A-type yttrium oxide [P-3m1, #164] by DFT-PBEsol => average electronic part of the relative permittivity 4.502, static refractive index n(0) averaged over directions 2.122, double refraction (ne − no) -0.042; vs measured: Y2O3 (Ia-3): electronic permittivity 3.7 (from n squared); Y2O3 (cubic, Ia-3): refractive index 1.93 (at 589 nm)
HfTiSn2O8 [P3m1] by DFT (r2SCAN) (remark: doubtful) => hole effective mass mh* harmonically averaged over directions 4.000 m_0
aluminum chloride, free-standing 2D crystal by BLYP => computed widest band gap in the vicinity of the Fermi level 5.163 eV, computed energy gap between occupied and unoccupied states 5.163 eV
orthorhombic WMo3S6Se2 [Pmm2, #25], point defect V_{S}× (next to 1 Mo and 2 W), 24-atom cell, from the pure elements by r2SCAN+D3(BJ) => formation energy E_f 3.63 eV
(100) orthorhombic ScGaN2 surface [Pmn21, #31], 8.3 Å film by DFT-PBEsol => electron affinity 2.24 eV
germanium selenide, point defect V_{Ge}× in a sheet, 36-atom cell, Se-rich by SevenNet-0 (machine-learned potential) => formation energy E_f -0.16 eV
(010) orthorhombic ScVSi2 surface [Pmc21, #26], 5.0 Å film by DFT-PBEsol => avg. NN distance rNN 2.473 Å, film thickness measured between the outermost atomic centers 4.205 Å, minimum interatomic distance 2.380 Å
(010) orthorhombic cesium peroxide surface [Immm, #71], 9.5 Å film by DFT-PBEsol => surface formation energy 0.18 J m⁻²
rhombohedral MgZnO2 [R-3m, #166], point defect Cu_{Zn}, under +1% of biaxial strain in the (0001) plane ({111} on the underlying cubic axes), 1 in 7 by PBEsol+U => net spin magnetic moment per cell 1 Bohr magnetons, largest atomic spin magnetic moment 0.555 Bohr magnetons
monoclinic NaGeI3 [P21/m, #11] by PBE+D3(BJ) => computed electronic band gap 1.78 eV
trigonal Ge3C [P3m1, #156], point defect V_{Ge}× (site 6 of 6), 32-atom cell by PBE+D3(BJ) (remark: doubtful: a label or description may not fit the structure that was computed) => density of states within about 0.4 eV of the Fermi energy 0.176 states/eV per atom
(100) monoclinic PbSnS2 surface [C2/m, #12], 20.6 Å film by DFT-PBEsol => surface formation energy 0.36 J m⁻²